First-principles data

Q: What does transition-state theory on HSE06-D3(BJ)//r2SCAN+rVV10 give for the reaction O-H* + Ru(EtCp)2 → O-Ru(EtCp)* + EtCpH (Ru(EtCp)2 = bis(ethylcyclopentadienyl)ruthenium) at a full inhibitor layer of butanoic acid (bound by nPrCOOH + OH* → C4H7O2* + H2O; 0.7 per nm²) on SiOCH, modeled as methylated amorphous SiO2 with 2.8 Si-CH3 and 1.4 OH per nm² (1.45 nm² cell, gas at 10 Pa) (remark: not checked against measurements; one patch of a glass that a learned potential made; the slab may have a lower form; with estimated vibrations)?
A: The log10 of the net turnover frequency in s⁻¹ at 150 °C, neglecting competing reactions is -25.1, the log10 of the net turnover frequency in s⁻¹ at 250 °C, neglecting competing reactions is -19.6 and the log10 of the net turnover frequency in s⁻¹ at 350 °C, neglecting competing reactions is -16.1.